DFT results

At the r2SCAN + harmonic transition-state theory level, near-interfacial V_O in an amorphous HfO₂/InGaZn₄O₇ bilayer, both layers amorphous (5.4 Å into the amorphous HfO2 from interface 1, total charge +2, reaction: H in the O vacancy + H on a nearby anion → the vacancy + H2) (remark: one path at one site in one model; only H's modes are counted, with one too many at the saddle; no tunnelling; not checked against measurements) shows a forward H/D kinetic isotope effect at 125 °C of 2.1, a forward H/D kinetic isotope effect at 400 °C of 1.5, a hydrogen-to-deuterium isotope effect on the backward reaction rate at 125 °C of 1.7 and a hydrogen-to-deuterium isotope effect on the backward reaction rate at 400 °C of 1.4.

At the r2SCAN + harmonic transition-state theory level, near-interfacial V_O in an amorphous ZrO₂/SiO₂ bilayer, both layers amorphous (1.2 Å into the amorphous ZrO2 from interface 1, total charge +2, reaction: H in the O vacancy + H on a nearby anion → the vacancy + H2) (remark: one path at one site in one model; an end point may not be fully relaxed; only H's modes are counted, with one too many at the saddle; no tunnelling; not checked against measurements) shows a forward H/D kinetic isotope effect at 125 °C of 1.7, a forward H/D kinetic isotope effect at 400 °C of 1.3, a hydrogen-to-deuterium isotope effect on the backward reaction rate at 125 °C of 0.9 and a hydrogen-to-deuterium isotope effect on the backward reaction rate at 400 °C of 1.1.

At the r2SCAN + harmonic transition-state theory level, a Ge2O≡Si• center near the interface of HfO₂/SiO₂ with Si₀.₇₅Ge₀.₂₅(001) coherently strained to Si (0.4 Å into the Si0.75Ge0.25 from interface 4, the lower (001) face of Si0.75Ge0.25 against SiO2, total charge 0, reaction: Si-H + NH3 → Si-NH2 + H2) (remark: one path at one site in one model; only H's modes are counted; no tunnelling; not checked against measurements) shows a forward H/D kinetic isotope effect at 125 °C of 5.2 and a forward H/D kinetic isotope effect at 400 °C of 2.8.

At the r2SCAN + harmonic transition-state theory level, oxygen vacancy near the a-SiO₂/a-InGaZnO₄ interface (model 2) (6.6 Å into the amorphous InGaZnO4 from interface 1, total charge 0, reaction: the O vacancy + H2 → 2 H on its cations) (remark: one path at one site in one model; only H's modes are counted; no tunnelling; not checked against measurements) shows a forward H/D kinetic isotope effect at 125 °C of 2.4, a forward H/D kinetic isotope effect at 400 °C of 2.0, a hydrogen-to-deuterium isotope effect on the backward reaction rate at 125 °C of 1.5 and a hydrogen-to-deuterium isotope effect on the backward reaction rate at 400 °C of 1.4.

According to r2SCAN + harmonic transition-state theory, a near-interface Si dangling bond with three N back-bonds at Si₃N₄ on both polar faces of Al₀.₂₅Ga₀.₇₅N (5.1 Å into the amorphous Si3N4 from interface 2, the N face, (000-1), of Al0.25Ga0.75N against Si3N4, total charge 0, reaction: Si-H + H′2 → Si-H′ + HH′) (remark: one path at one site in one model; only H's modes are counted; no tunnelling; not checked against measurements) has a forward H/D kinetic isotope effect at 125 °C of 2.1 and a forward H/D kinetic isotope effect at 400 °C of 2.0.

At the r2SCAN + harmonic transition-state theory level, near-interfacial V_N in an amorphous Al₂O₃/Si₃N₄ bilayer, both layers amorphous (0.3 Å into the amorphous Si3N4 from interface 1, total charge +2, reaction: H in the N vacancy → the vacancy + H on a nearby anion) (remark: one path at one site in one model; only H's modes are counted; no tunnelling; not checked against measurements) shows a forward H/D kinetic isotope effect at 125 °C of 2.3, a forward H/D kinetic isotope effect at 400 °C of 1.8, a hydrogen-to-deuterium isotope effect on the backward reaction rate at 125 °C of 4.0 and a hydrogen-to-deuterium isotope effect on the backward reaction rate at 400 °C of 2.4.

At the r2SCAN + harmonic transition-state theory level, near-interface regular oxygen atom, a-Al₂O₃ on a-InGaZnO₄ (1.2 Å into the amorphous Al2O3 from interface 1, total charge +1, reaction: O-H → H on another O, sought towards the channel's middle) (remark: one path at one site in one model; only H's modes are counted; no tunnelling; not checked against measurements) shows a forward H/D kinetic isotope effect at 125 °C of 3.4 and a forward H/D kinetic isotope effect at 400 °C of 2.2.

At the r2SCAN + harmonic transition-state theory level, non-defect Zn-O bond near the interface of a-InGa₃Zn₂O₈ covered by a-HfO₂ (0.3 Å into the amorphous HfO2 from interface 1, total charge 0, reaction: Zn-O + H2O → Zn-OH + H-O) (remark: one path at one site in one model; only H's modes are counted, with one too many at the saddle; no tunnelling; not checked against measurements) shows a forward H/D kinetic isotope effect at 125 °C of 1.1, a forward H/D kinetic isotope effect at 400 °C of 1.1, a hydrogen-to-deuterium isotope effect on the backward reaction rate at 125 °C of 1.1 and a hydrogen-to-deuterium isotope effect on the backward reaction rate at 400 °C of 1.2.